DFT results

r²SCAN+rVV10 predicts that the reaction [C6H6N]* + Ru(tmm)(CO)3 → [C6H6N]Ru(tmm)(CO)2* + CO (Ru(tmm)(CO)3 = tricarbonyl(trimethylenemethane)ruthenium) at a full inhibitor layer of aniline (bound by aniline → C6H6N* + H*; 1.7 per nm²) on bare amorphous HfO2 surface (simulation cell cross-section 1.19 nm²) (remark: not checked against measurements; one patch of a glass that a learned potential made) has a reaction energy before product desorption, relative to the separated reactants of 1.07 eV and a ΔE_r for non-interacting reactants going to non-interacting products of 1.02 eV. transition-state theory on optB88-vdW//r²SCAN+rVV10 gives the reaction Ru(cymene)(chd) → Ru(cymene)* + chd (with further changes of bonds; Ru(cymene)(chd) = (1,3-cyclohexadiene)(p-cymene)ruthenium) on TiN(111) surface with a full O monolayer at bulk-continuation N sites, one in three O present as O-H (0.93 nm² surface unit cell, gas-phase pressure of 10 Pa) (remark: r2SCAN+rVV10 missed its lab check on sticking probabilities; crowded by its periodic images; other bonds change too; with estimated vibrations) an Arrhenius activation energy at 250 °C, relative to the adsorbed state of 1.79 eV, a log10(k/s⁻¹) from the adsorbed state at 250 °C of -3.2, a log10 of the rate constant of the reverse reaction in s⁻¹ at 250 °C of 6.6 and a log10 of the probability of reaction per gas-surface collision at 250 °C of -8.3.